Calculated properties

We ran PBE0-D3(BJ)//ωB97X-D3(BJ) on the gas-phase dissociative electron attachment e⁻ + GeMe(NH2)2 → Ge(NH2)2 + CH3⁻ (remark: not checked against measurements) and found that its E_th (thermochemical, 0 K) is 1.17 eV. When a Ga atom (bonded to 4 O; to 5 O without the defect; 2.37 Å from the defect) at interstitial H (charge -1; as H on metal; nearest metals Zn at 1.6 Å, Ga at 2.4 Å, Ga at 2.6 Å, Zn at 3.3 Å and Zn at 3.4 Å) in InGaZnO4 (amorphous, quench rate = 270 K/ps) is calculated with LAK on r2SCAN geometries (remark: such values missed their lab check; a learned potential made the glass; usually not the lowest form at this charge; includes a lasting rearrangement of the glass), the NQCC C_Q for Ga-71 is -20.6 MHz. When gaseous GaOBr (name: bromooxogallium) is calculated with PBE0-D3(BJ)//ωB97X-D3(BJ) (remark: not checked against measurements), the ionization energy without geometry relaxation is 10.00 eV, the adiabatic ionization potential is 9.76 eV, the VEA is 0.89 eV, the adiabatic electron affinity EA_ad is 1.88 eV and the anion VDE is 2.99 eV. When the reaction AlH2(acac)* → AlH(acac)* + H* on Al/Rh-terminated RhAl(110) (acac: acetylacetonate) is calculated with RPBE//rev-vdW-DF2 (remark: this method puts whole depositions too far uphill), the reaction energy with each species adsorbed separately is -0.03 eV. When the gas-phase dissociative electron attachment e⁻ + WCp(NO) → W(NO) + Cp⁻ is calculated with PBE0-D3(BJ)//ωB97X-D3(BJ) (remark: not checked against measurements; a ground state's spin is unsure), the E_th (thermochemical, 0 K) is 2.44 eV. We ran vdW-DF2 on BI3(ads) on clean Cu(111) (coverage 1.14 per nm², reacted: split into BI (on Cu) and 2 × I (on Cu), 2 B-I bonds opened) (remark: the same calculation in r2SCAN+rVV10 missed its lab check; other products may be lower) and found that its energy change on reactive adsorption of the gas-phase molecule (negative if exothermic) is -1.89 eV. We ran rev-vdW-DF2 on the elementary step CH3NH* + * → CH2NH* + H* on Ir(111) (remark: this method missed its lab check) and found that its reaction barrier measured from the adsorbed reactant is 0.56 eV. We ran r2SCAN on r2SCAN+rVV10 geometries on a free-standing (001) slab of polar orthorhombic (Pca21) HfO2 with 6 cation layers (polar axis c, at +3% biaxial strain, bare, faces named by its polarization as cut) (remark: not checked against measurements) and found that its energy of the bulk counterpart under the same strain above the strain-free bulk P21/c phase is 132.0 meV per cation. When the reaction MoCl5 → MoCl4* + Cl* at a full inhibitor layer of methanesulfonic acid (bound by MeSO3H + OH* → CH3SO3* + H2O; 3.6 per nm²) on amorphous Al2O3 with 7.2×10¹⁴ OH/cm² (1.11 nm² cell, gas at 10 Pa) is calculated with transition-state theory on optB88-vdW//r2SCAN+rVV10 (remark: not checked against measurements; one patch of a glass that a learned potential made; the slab has a lower form; with estimated vibrations), the common logarithm of the forward reaction rate coefficient (per second, from the adsorbed state) at 400 °C is -6.8. When an O vacancy near the interface of SiO2 on Si0.75Ge0.25(001) strained to Si (0.9 Å into the Si0.75Ge0.25 from interface 1, total charge 0, reaction: Si-Si + H2 → Si-H + H-Si) is calculated with r2SCAN meta-GGA (remark: one path at one site in one model; not checked against measurements), the reverse barrier is 2.04 eV. We ran DFT-LDA on Sc-substituted polar orthorhombic Hf0.5Zr0.5O2 with Sc on 6.25% of cation sites and 1.56% of the O sites vacant to compensate it ((001) film at +1% biaxial strain, one quasi-random Hf15Zr15Sc2O63 cell, single domain, axis 1 the long one and 3 along the polarization as counted from fluorite) (remark: not checked against measurements) and found that its elastic tensor component C11 is 365 GPa, its elastic tensor component C22 is 386 GPa, its elastic tensor component C33 is 371 GPa, its elastic tensor component C23 is 127 GPa, its elastic tensor component C13 is 118 GPa and its elastic tensor component C12 is 140 GPa. We ran B2GP-PLYP-D3(BJ)//ωB97X-D3(BJ) on the gas-phase dissociative ionization e⁻ + MoO2EtCl → MoO2Et⁺ + Cl + 2 e⁻ (remark: not checked against measurements) and found that its E_th (thermochemical, 0 K) is 12.45 eV.